First-principles data

Within r²SCAN, Mn substituting for Ni at the coincidence interface of NiAl(110) with Si-terminated 3C-SiC(111) (most stable site, one solute atom per 1.16 nm², matched at 10:14 surface cells, rotated by 10.9°, SiC strained by 1.4% and -0.6%) (remark: an idealized interface, with no sites tried inside the SiC) is found to have a Voronoi cell volume of the Mn solute of 13.5 Å3.